Computed values

Ag₂CdSiS₄ [Pmn2₁, #31], +2.4% biaxial strain parallel to (010) | PBEsol | lowest ω_opt(Γ) (< 0 if imaginary): 34.44 cm^-1